Task: estimate the PBEsol result for a kink in the step along [1-11] on the (110) surface of W (space group Im-3m) (unreconstructed, from the vicinal (17 14 -5) and (15 10 -3) surfaces with kinks 11.8 and 10.0 Å apart and terraces 9.2 and 8.8 Å wide, mean of its two sorts of kink) (remark: the same calculation in r2SCAN+rVV10 missed its lab check).
Answer: E$_{kink}$ 459 meV, estimated mean separation of thermally excited kinks (25 °C, independent-kink approximation) 7.9e+06 nm, estimated mean separation of thermally excited kinks (200 °C, independent-kink approximation) 11000 nm and estimated mean separation of thermally excited kinks (400 °C, independent-kink approximation) 370 nm